Simulation summary

Within r2SCAN+rVV10, Rb2NpBr4Cl2 [C2/m] is found to have a magnetisation of 0.12 T.
Within r2SCAN+U, monoclinic ZnCr<sub>3</sub>O(PO<sub>4</sub>)<sub>3</sub> [#11] is found to have a magnetisation of 0.15 T.
monoclinic Rb<sub>2</sub>KUBr<sub>8</sub> [#10] was studied in r2SCAN+U, where its magnetisation equals 0.022 T.
NaBa4Pu3O12 [C2/m] was studied in r2SCAN+U, where its magnetisation equals 0.11 T.
tetragonal V<sub>2</sub>Mn<sub>4</sub>GeSi [#123] was studied in r2SCAN, where its magnetisation equals 1.05 T and its spin polarisation at Fermi level equals 26 %.
tetragonal VNiRhGa [#119] was studied in r2SCAN, where its magnetisation equals 0.23 T and its spin polarisation at Fermi level equals 61 %.
monoclinic Mn2YSr2O7 [P2_1/m] was studied in r2SCAN+U, where its magnetisation equals 0.56 T and its spin polarisation at Fermi level equals 100 %.
Pu6VO12 [R-3] was studied in r2SCAN, where its magnetisation equals 1.26 T and its spin polarisation at Fermi level equals 100 %.